Calculated properties

Ni4MgNa4O10 (space group P1) | r²SCAN+U | nearest neighbours (Ni–O): 1.84 Å | nearest neighbours (Mg–O): 2.03 Å | nearest neighbours (Na–O): 2.26 Å
Ti5Si4 (space group P41212) | DFT (r2SCAN) | nearest neighbours (Si–Si): 2.42 Å | nearest neighbours (Ti–Si): 2.46 Å
MoWNb3 (space group C2/m) | DFT (r2SCAN) | nearest neighbours (Nb–Mo): 2.76 Å | nearest neighbours (W–Mo): 2.76 Å | nearest neighbours (Nb–W): 2.78 Å
C12H10Cl2CuN2O5 (space group P-1) | r²SCAN+rVV10 | nearest neighbours (H–Cl): 2.21 Å | nearest neighbours (Cu–Cl): 2.24 Å
Ti8ON7 (space group Fm-3m) | DFT (r2SCAN) | nearest neighbours (Ti–N): 2.03 Å | nearest neighbours (Ti–O): 2.22 Å
CaGa2O4 (space group Fd-3m) | DFT (r2SCAN) | nearest neighbours (Ga–O): 2.02 Å | nearest neighbours (Ca–O): 2.16 Å
filled skutterudite Fe4CaP12 | DFT (r2SCAN) | nearest neighbours (Fe–P): 2.25 Å | nearest neighbours (Ca–P): 2.98 Å
InZn4Hf5 (space group P4/mmm) | DFT (r2SCAN) | nearest neighbours (Hf–Zn): 2.83 Å | nearest neighbours (Hf–In): 3.08 Å
BiLa4Sb2P (space group P2/m) | r²SCAN+rVV10 | nearest neighbours (La–P): 3.13 Å | nearest neighbours (La–Sb): 3.20 Å | nearest neighbours (La–Bi): 3.24 Å
PuTlSiS4 (space group P-1) | r²SCAN+rVV10 | nearest neighbours (Si–S): 2.10 Å | nearest neighbours (Pu–S): 2.82 Å | nearest neighbours (Tl–S): 3.21 Å
MoSbO5 (space group P2_1/c) | r²SCAN+U | nearest neighbours (Mo–O): 1.82 Å | nearest neighbours (Sb–O): 1.91 Å
ZrHf2 (space group Cmcm) | DFT (r2SCAN) | nearest neighbours (Hf–Hf): 3.13 Å | nearest neighbours (Hf–Zr): 3.15 Å
Sn4CuRh3La2 (space group P-4m2) | DFT (r2SCAN) | nearest neighbours (Rh–Sn): 2.58 Å | nearest neighbours (Cu–Sn): 2.64 Å | nearest neighbours (La–Rh): 3.41 Å
SrAg2Rb2Cl6 (space group C2/m) | r²SCAN+rVV10 | nearest neighbours (Ag–Cl): 2.44 Å | nearest neighbours (Sr–Cl): 2.85 Å | nearest neighbours (Rb–Cl): 3.26 Å
BaNiSc2S4 (space group Cmcm) | DFT (r2SCAN) | nearest neighbours (Ni–S): 2.24 Å | nearest neighbours (Sc–S): 2.52 Å | nearest neighbours (Ba–S): 3.00 Å
Th6CoCl15 (space group Im-3m) | r²SCAN+rVV10 | nearest neighbours (Co–Th): 2.73 Å | nearest neighbours (Th–Cl): 2.79 Å
Ni16MgLa2 (space group R3m) | DFT (r2SCAN) | nearest neighbours (Mg–Ni): 2.37 Å | nearest neighbours (Ni–Ni): 2.37 Å | nearest neighbours (La–Ni): 2.87 Å
Pt7Ni5 (space group Pmm2) | DFT (r2SCAN) | nearest neighbours (Ni–Pt): 2.56 Å | nearest neighbours (Ni–Ni): 2.58 Å
SnCuSc (space group P6_3mc) | DFT (r2SCAN) | nearest neighbours (Cu–Sn): 2.63 Å | nearest neighbours (Sc–Cu): 2.77 Å
OsNb2B2 (space group P4/mnc) | DFT (r2SCAN) | nearest neighbours (B–B): 1.90 Å | nearest neighbours (Os–B): 2.38 Å | nearest neighbours (Nb–B): 2.41 Å
Na4GeO3 (space group Cc) | DFT (r2SCAN) | nearest neighbours (Ge–O): 1.83 Å | nearest neighbours (Na–O): 2.24 Å
Zr4GeP2 (space group Cmcm) | DFT (r2SCAN) | nearest neighbours (Zr–P): 2.52 Å | nearest neighbours (Zr–Ge): 2.70 Å
Pd2Mg5 (space group P6_3/mmc) | DFT (r2SCAN) | nearest neighbours (Mg–Pd): 2.60 Å
IrAg2KBr8 (space group P-1) | r²SCAN+rVV10 | nearest neighbours (Ir–Br): 2.48 Å | nearest neighbours (Ag–Br): 2.57 Å | nearest neighbours (K–Br): 3.17 Å
Zr3CN2 (space group Immm) | DFT (r2SCAN) | nearest neighbours (Zr–C): 2.30 Å | nearest neighbours (Zr–N): 2.31 Å
PtNi5 (space group P4/mmm) | DFT (r2SCAN) | nearest neighbours (Ni–Ni): 2.45 Å | nearest neighbours (Pt–Pt): 2.59 Å
MgSrBa3 (space group Pm-3m) | DFT (r2SCAN) | nearest neighbours (Ba–Mg): 3.90 Å | nearest neighbours (Ba–Ba): 4.13 Å | nearest neighbours (Ba–Sr): 4.20 Å
Sr3Rh2 (space group Cmmm) | DFT (r2SCAN) | nearest neighbours (Rh–Rh): 2.45 Å | nearest neighbours (Sr–Rh): 3.03 Å
Al6AuRu5 (space group Immm) | DFT (r2SCAN) | nearest neighbours (Ru–Al): 2.53 Å | nearest neighbours (Au–Al): 2.69 Å
PtDySi (space group Pnma) | DFT (r2SCAN) | nearest neighbours (Pt–Si): 2.49 Å | nearest neighbours (Dy–Si): 2.96 Å
Ga2PdSc2 (space group P4/mbm) | DFT (r2SCAN) | nearest neighbours (Ga–Ga): 2.53 Å | nearest neighbours (Pd–Ga): 2.60 Å | nearest neighbours (Sc–Ga): 2.75 Å
BaLa3Cr3TiO12 (space group P2/c) | r²SCAN+U | nearest neighbours (Ti–O): 1.93 Å | nearest neighbours (Cr–O): 1.96 Å | nearest neighbours (La–O): 2.46 Å | nearest neighbours (Ba–O): 2.64 Å